First-principles data

| compound | space group | method | mean atomic volume [Å^3/atom] |
|---|---|---|---|
| Cr2GaC | P63/mmc | r2SCAN+rVV10 | 11.7 |